* low-cristobalite SiO2(101) carrying 4.9 single (Q³) SiOH groups per 100 Å², reaction O-H* + Si(OMe)4 → O-Si(OMe)3* + MeOH (first ligand exchange), periodic cell with a 1.63 nm² cross section: r²SCAN+rVV10 (remark: charges from the smooth valence density) QTAIM charge on the reacting Si atom at the transition state 3.23 e